DFT results

Si/amorphous Ni$_{0.50}$Si$_{0.50}$ interface (sample 3) with In in place of Si at site 3 of layer 1 (neighboring atoms: 1 Ni and 3 Si) by PET-MAD (a learned potential, unrelaxed) => E$_{seg}$ relative to the bulk -0.108 eV
Sb-doped a-Ti$_{0.33}$Si$_{0.67}$/Si contact (sample 2, dopant on Si site 2 in plane 1, with 4 Si neighbors) by PET-MAD (a learned potential, unrelaxed) => E$_{seg}$ relative to the bulk -0.332 eV
the insertion of SiH(NH2) into H3Si-NHSiH3 by OrbMol (a learned potential, on PBE0 structures) => well depth of the reactant complex 26.04 kJ/mol, energy barrier of the insertion reaction 21.65 kJ/mol, reaction energy E$_{rxn}$ -153.97 kJ/mol
O/Rh(1 ML)/Ir(111) (50 L O$_{2}$ dosed at 450 K) by kinetic Monte Carlo on r²SCAN (VASP) => O coverage 0.44 ML
S migration along the O–Si⁴⁺–NH path (NH replacing O) in a-SiO$_{2}$ (model A, around 28, Si–O–Si angles of 126° and 147°) by HSE06 (CP2K, on relaxed structures) => net energy change on hopping -0.952 eV, energy barrier for the hop 2.70 eV
boron diffusion via the Si⁰–Si²⁺–O pathway at the SiO$_{2}$/Si(110) interface (model E, entry 21, d(Si–Si) = 2.37 Å, ∠Si–O–Si = 134°, charge q = +1) by PET-MAD (a learned potential) => net energy change on hopping 0.984 eV, energy barrier for the hop 1.92 eV
oxygen on Mo(110), after 300 L of O2 at 200 K by PET-MAD (a learned potential) => differential E$_{ads}$(O) at final coverage -4.18 eV, average adsorption energy per O atom -4.63 eV
chemisorbed oxygen on Pb(111) with +2% lattice strain by PET-MAD (a learned potential) => energy of adsorption of oxygen at 1/4 ML surface coverage -2.42 eV, differential E$_{ad}$ of O (θ from 1/4 to 1/2 ML) -2.53 eV, E$_{ads}$(O) from 1/2 to 1 ML -2.70 eV, out-of-plane O vibration frequency at 1/4 monolayer 266 1/cm
Al substituting for Ge in plane 1 at the interface of amorphous Ti$_{0.33}$(Si,Ge)0.67 on Si$_{0.5}$Ge$_{0.5}$ (site 3, with 2 Ti, 1 Ge and 2 Si neighbors, sample 3) by DFT (r2SCAN) => dopant-induced volume change ΔV 0.0229 Å^3, residual energy following removal of the dopant impurity 0.00053 eV, unrecovered volume change after removing the dopant (magnitude) 0.080 Å^3
boron atom moving along the Se–Si⁴⁺–O linkage, with selenium in place of one oxygen atom, at the interface between Si(001) and SiO$_{2}$ (around site 27 of model B, Si–O–Si bond angles of 153° and 144°) by hybrid DFT (HSE06) => formation energy referenced to the atom in crystalline Si 1.86 eV, net energy change on hopping 1.34 eV, energy barrier for the hop 2.92 eV
B-doped a-Ni$_{0.50}$Si$_{0.50}$/Si contact (sample 2, dopant on Si site 2 in plane 2, with 4 Si neighbors) by r²SCAN (VASP, relaxed) => E$_{seg}$ relative to the bulk -0.0316 eV, electron injection barrier shift 0.307 eV, dopant-induced volume change ΔV -11.1 Å^3
oxygen on Nb(110), after 300 L of O2 at 600 K by kinetic Monte Carlo on the mean of r²SCAN and BEEF-vdW (remark: a bulk oxide is more stable) => O coverage 1 ML